Computed values

crystal; space group; system; method; remark; result
In2TaTi3; P-3m1; -; PET-MAD-S 1.6 (machine-learned potential); -; lowest optical phonon at the zone centre (negative if imaginary) 75.50 cm⁻¹
MgIrZn2; I4/mmm; -; PBEsol; -; "lowest optical phonon at the zone centre (negative if imaginary) 127.1 cm⁻¹; resistivity from phonons at 300 K (in the basal plane) 11.13 μΩ cm; resistivity from phonons at 300 K (along c) 13.32 μΩ cm; electron-phonon coupling constant λ 0.381; electrons' mean free path at 300 K 10.90 nm"
Na2MoO2S2; C2/c; -; HSE12s; -; lowest optical phonon at the zone centre (negative if imaginary) 49.89 cm⁻¹
AgAu5Ga2; I4/mmm; -; PET-MAD-S 1.6 (machine-learned potential); doubtful: it relaxed to a cell whose proportions differ from the given one's by over 8%; lowest optical phonon at the zone centre (negative if imaginary) -49.36 cm⁻¹
ordered Mg0.5Cd0.5SiAs2; I-4; -; PBEsol; -; lowest optical phonon at the zone centre (negative if imaginary) 55.38 cm⁻¹
Se4Sn3Te2; P3m1; under an applied pressure of 3 GPa; rVV10; doubtful: it relaxed to a cell whose proportions differ from the given one's by over 8%; lowest optical phonon at the zone centre (negative if imaginary) 21.49 cm⁻¹
S5SeSr6; C2/m; -; MACE-MPA-0 (machine-learned potential); -; lowest optical phonon at the zone centre (negative if imaginary) 87.25 cm⁻¹
AsBiSeZn; R3m; with the lattice vectors of ZnInAsSe; r2SCAN; -; lowest optical phonon at the zone centre (negative if imaginary) 28.32 cm⁻¹